First-principles data

Al diffusion along the Σ7 (21-30)[0001] symmetric tilt grain boundary in hcp Ru
functional: DFT-r2SCAN
remark: this method missed its lab check; may depend on the cell's width
migration barrier of the pair of substitutional Al and a vacancy on Ru sites (along [0001]): 1.82 eV
migration barrier of the Al interstitial or interstitialcy (along [4-510]): 3.39 eV